DFT results

r2SCAN predicts that orthorhombic CaRu₂O₆ in Pnma, orthorhombic has a highest phonon frequency of 759 cm-1, a mean phonon frequency of 367 cm-1, a Debye temperature of the mean phonon frequency of 705 K, a widest phonon gap of 0 cm-1, a zero point energy of 68.3 meV/atom and an isochoric specific heat at 298 K of 0.504 J/(g K).
r2SCAN predicts that La3Nb2N6 in I4/mmm has a highest phonon frequency of 841 cm-1, a mean phonon frequency of 302 cm-1, a Debye temperature of the mean phonon frequency of 579 K, a widest phonon gap of 0 cm-1, a zero point energy of 56.2 meV/atom and an isochoric specific heat at 298 K of 0.325 J/(g K).